Simulation summary

Crystal  Space group  Theory  Mean atomic volume [Å3/atom]
SrCu4P3  P4/mmm, no. 123  r²SCAN  15.3
K4HfTe3Br2  Cmcm, no. 63  r²SCAN+rVV10  34.9
NaIBr2  R-3m  r²SCAN+rVV10  35.4
CsCu2O(OH)  Cm  r²SCAN+rVV10  18.2